Simulation summary

layered LiMoO₂ (R3̄m), P = 2 GPa by hybrid DFT (HSE06) (remark: without LO-TO splitting) -> highest phonon wavenumber at q = 0 (without LO–TO splitting) 687 cm⁻¹
BiRhBr₆ (bismuth rhodium bromide) (C2) by HSE06+D3(BJ) (remark: without LO-TO splitting) -> highest phonon wavenumber at q = 0 (without LO–TO splitting) 255 cm⁻¹